| compound | symmetry | method | result |
|---|---|---|---|
| Sr2BiFeO5 | Cmc21 | r2SCAN+U | volume 15.7 Å³/atom |
| LiNaH<sub>2</sub> | R-3m | r2SCAN shifted to the HSE06 gap | refractive index at 589 nm (across c) 1.80; refractive index at 589 nm (along c) 1.79 |
| C<sub>4</sub>H<sub>6</sub>CoO<sub>6</sub> | P2<sub>1</sub>/c | r2SCAN+U+rVV10 | elastic constant (C44) 32.2 GPa; elastic constant (C55) 24.3 GPa; elastic constant (C66) 11.0 GPa; elastic constant (C15) 16.4 GPa; elastic constant (C25) -4.4 GPa; elastic constant (C35) 9.4 GPa |
| Pd<sub>7</sub>CaSr<sub>2</sub>B<sub>2</sub> | R-3m | DFT-r2SCAN | states at the Fermi level 0.18 per eV per atom |